r2SCAN gives ScZr2Zn2 in P4/mbm a magnetic moment per atom of 0.00 μB per atom.

r2SCAN gives Nb4Ru5Al in P4/mmm a magnetic moment per atom of 0.10 μB per atom.

r2SCAN+U+rVV10 gives TiI2Cl in Amm2 a magnetic moment per atom of 0.00 μB per atom.

r2SCAN+U+rVV10 predicts that RbSr3Cu4Cl12 in R32 has a magnetic moment per atom of 0.05 μB per atom.

r2SCAN+U predicts that Cs4NaNp3O12 in I4/mmm has a magnetic moment per atom of 0.00 μB per atom.

r2SCAN+U gives La2CdCoO6 in R-3 a magnetic moment per atom of 0.00 μB per atom.

r2SCAN predicts that Ta4CrSi3 in I4/mcm has a magnetic moment per atom of 0.00 μB per atom.

r2SCAN predicts that RuRhPt6 in C2/m has a magnetic moment per atom of 0.34 μB per atom.

r2SCAN predicts that VIr3In2 in P4/mmm has a magnetic moment per atom of 0.00 μB per atom.

r2SCAN predicts that Sc4Co2Sn5 in P2/m has a magnetic moment per atom of 0.00 μB per atom.

r2SCAN+U gives Ni3TiSb2(PO4)6 in R3 a magnetic moment per atom of 0.06 μB per atom.

r2SCAN gives Na2In2IrO6 in C2/m a magnetic moment per atom of 0.09 μB per atom.

r2SCAN predicts that U2NpHfN4 in P2/m has a magnetic moment per atom of 0.00 μB per atom.

r2SCAN predicts that PdCrTeO6 in P42nm has a magnetic moment per atom of 0.08 μB per atom.

r2SCAN predicts that Mn2Pd9Zn in P4/mmm has a magnetic moment per atom of 0.00 μB per atom.

r2SCAN predicts that Nb2Ni3Ru3 in Pmmm has a magnetic moment per atom of 0.07 μB per atom.